[transition-state theory on optB88-vdW//r2SCAN+rVV10] amorphous SiO2 with 4.1 OH per nm², reaction O-H* + Ru(tmm)(CO)3 → O-Ru(CO)3(tmm·H)* (Ru(tmm)(CO)3 = tricarbonyl(trimethylenemethane)ruthenium) at a full inhibitor layer of benzotriazole (bound by benzotriazole + OH* → C6H4N3* + H2O; 2.1 per nm²), less one molecule per cell,, 1.45 nm² cell, gas at 10 Pa (remark: not checked against measurements; a lower path may exist; one patch of a glass that a learned potential made; the reference layer relaxed to a lower form; the slab has a lower form; with estimated vibrations): Arrhenius Ea of the reaction from the adsorbed state at 250 °C = 1.49 eV, decadic logarithm of the rate coefficient in s⁻¹ for reaction out of the adsorbed state at 250 °C = -1.3, lg(k_rev/s⁻¹), T = 250 °C = -0.3, log10 of the forward turnover frequency in s⁻¹ at 250 °C, neglecting the reverse reaction = -6.7
[HSE06 ΔSCF on r2SCAN+rVV10 geometries] bare a-InGaZnO₄ surface, surface Zn atom (bonded to 3 O, and to O of the adsorbate; 2.7 Å below the adsorbate-free surface's top heavy atom) beside intact adsorbed H2O2, 0.86 nm⁻² coverage (remark: its lab check passed, but had no case like this; one small patch, and a learned potential made the glass; its calibration, in a metal, may not carry over; at best metastable, as a reacted form is lower): binding energy Eb of the zinc 2p3/2 level with respect to the vacuum level of the surface without adsorbates (calibrated to one measured line) = 1027.41 eV